DFT results

Crystal	Case	Functional	Remark	Result
HfO2 on Si(001)	Hf atom (bonded to 5 O at 2.02 to 2.18 Å; 2.1 Å from the defect's centre; 2.5 Å into the amorphous HfO2 from the interface) at an O vacancy (charge 0; 2.7 Å into the amorphous HfO2 from the interface) in a stack	HSE06 ΔSCF	atoms' shifts narrowly missed their lab check; one small model of the interface; the frozen core made Hf's shifts 21% too large in test molecules	Hf 4f binding energy shift with respect to the same atom without the defect -0.51 eV
normal Al-O bond in the near-interface region of Al2O3 on Ge(001)	0.9 Å into the amorphous Al2O3 from interface 1, the upper (001) face of Ge against Al2O3, total charge 0, reaction: Al-O + HF → Al-F + H-O	RPBE	one path at one site in one model; the end is hardly a minimum; not checked against measurements	final-state energy on the reaction path, measured from the unreacted neutral site and isolated HF 1.12 eV